Simulation summary

Mo2WRh5 [#38]; MACE-MPA-0 (machine-learned potential); shear modulus (Hill average) 137.5 GPa; Young's modulus (Hill average) 356.4 GPa; highest zone-centre vibration of the computed cell 220.4 cm⁻¹; energy of mixing from Mo3Rh5 and W3Rh5 in the Amm2 structure -2.940 meV/atom; Poisson's ratio (Hill average) 0.296; longitudinal speed of sound in a polycrystal 6.112 km/s
ZnSiN2 (zinc silicon nitride) [#160]; PET-OMat-S (machine-learned potential); shear modulus (Hill average) 91.02 GPa; Young's modulus (Hill average) 229.8 GPa; elastic constant C11 303.8 GPa; elastic constant C12 100.0 GPa; elastic constant C13 76.91 GPa; elastic constant C33 336.4 GPa
Te4Sb3AsBr4 [Cm]; PET-MAD-S 1.6+D3(BJ) (machine-learned potential); shear modulus (Hill average) 9.45 GPa; Young's modulus (Hill average) 24.02 GPa; Poisson's ratio (Hill average) 0.271
Pb6CdSe7 [#139]; GFN1-xTB (tight binding); shear modulus (Hill average) 27.22 GPa; Young's modulus (Hill average) 73.42 GPa; elastic constant C11 133.2 GPa; elastic constant C12 108.3 GPa; elastic constant C13 25.68 GPa; elastic constant C33 152.0 GPa